First-principles data

crystal; symmetry; system; method; work function [eV]
PdNi2P; Cmcm; (001) surface, 9.7 Å film; HSE03; 4.31
Mo2RuNi; -; thin film exposing the (100) face, thickness ≈ 8 Å, indexed as {110} in the underlying tetragonal cell, Pt substituted for the outermost Ni; HSE06; 4.65
Ta2Pd (100); Fmmm; 12.7 Å thick film; MS0; 3.93
Pt5Au; P4/mmm; (110) surface, 7.9 Å film; HISS; 5.69